bare (001) surface of monoclinic HfO2, F atom (bonded to C, and to Hf of the surface; F-C 1.43 Å, F-surface Hf 2.43 Å) of intact adsorbed hexafluorobutadiene, adsorption density 0.95 nm⁻² by HSE06 ΔSCF on r2SCAN+rVV10 geometries (remark: not checked against measurements; the surface is metastable, as it has a lower form; at best metastable, as a reacted form is lower; a bond of the surface opens) → core-level F 1s binding-energy shift (relative to F bonded to C in gaseous C4F6, 1.35 Å from its heavy neighbour) -0.83 eV
Si(100)-(2×1), with one F on each dimer atom, F atom (bonded to Si of the surface; one of 3 alike) of reacted NF3 (split into N (on Si) and 3 × F (on Si)), coverage 0.85 per nm² by PBEsol ΔSCF on r2SCAN+rVV10 geometries (remark: not checked against measurements; other products may be lower) → core-level F 1s binding-energy shift (relative to F bonded to N in gaseous NF3) -1.80 eV